Computed values

Hf0.5Zr0.5O2 with the monoclinic P21/c structure, Al acceptors on 18.8% of the cation sublattice, O-site vacancies (4.69%) providing charge compensation (zero stress, one Hf13Zr13Al6O61 special quasirandom structure (SQS)) was studied in LDA (remark: not checked against measurements), where its relative energy with respect to the ferroelectric Pca2_1 phase equals -67.0 meV per formula unit. Within HSE06, copper in an interstitial position in B-Nb2O5 is found to have a nearest-neighbor Cu-O distance (charge state +5) of 1.80 Å, a nearest-neighbor Cu-O distance (charge state +4) of 1.94 Å, a nearest-neighbor Cu-O distance (charge state +3) of 1.92 Å, a nearest-neighbor Cu-O distance (charge state +2) of 1.93 Å, a nearest-neighbor Cu-O distance (charge state +1) of 1.93 Å and a nearest-neighbor Cu-O distance (charge state 0) of 1.93 Å. A surface N atom (bonded to 2 H and Si, and to Mo of the adsorbate; 0.1 Å below the adsorbate-free surface's top heavy atom; N-Si 1.77 Å, N-adsorbate Mo 2.59 Å) beside intact adsorbed MoO2Cl2 on silicon (100) surface (2×1) whose dimers each carry one hydrogen atom and one NH2 group, with all the groups on the same side of the row (coverage = 0.85/nm2) was studied in r2SCAN on r2SCAN+rVV10 geometries (remark: at best metastable, as a reacted form is lower), where its ground-state Bader charge of N equals -1.61 e and its Bader charge on core-ionised N, counting the hole's positive charge equals -1.45 e. An O atom (bonded to 1 Ga and 2 Zn at 1.81 to 1.98 Å) in a-In–Ga–Zn–O with cation ratio In:Ga:Zn = 2:1:1 (quenched, defect-free, sample ID 3) was studied in r²SCAN (remark: such values missed their lab check; a learned potential made the glass; the sign means little, as η is near 1), where its NQCC C_Q for ¹⁷O equals 4.23 MHz and its EFG tensor asymmetry equals 0.99.